Computed values

- VMnCoPd in Pmmm: r²SCAN (remark: doubtful) orbital moment of the most magnetic element 0.013 μB, Poisson's ratio (Hill average) 0.279, longitudinal speed of sound in a polycrystal 5.341 km/s, transverse speed of sound in a polycrystal 2.956 km/s, elastic Debye temperature 412.6 K
- tetragonal FeCo₂Ni in I-4m2, #119, +1.6% biaxial strain parallel to (001), zero out-of-plane strain: DFT-LDA orbital moment of the most magnetic element 0.057 μB, energy relative to the unstrained cell 7.959 meV/atom, mean in-plane stress, positive in tension 7.818 GPa